Calculated properties

germanium dangling bond back-bonded to three germanium atoms near the interface of GeO₂ with Ge(001), 0.9 Å into the Ge from interface 1, total charge 0, reaction: Ge• + HF → Ge-F + H / LC-ωPBE (remark: one path at one site in one model; a route with other bond changes is lower; more than one step, with one saddle converged; not checked against measurements) / TS energy referenced to the separated reactants, neutral dangling bond and gas-phase HF: 1.49 eV